DFT results

r²SCAN+rVV10 gives RbBa2BiTe (No. 62) a volume of 45.1 Å^3/atom.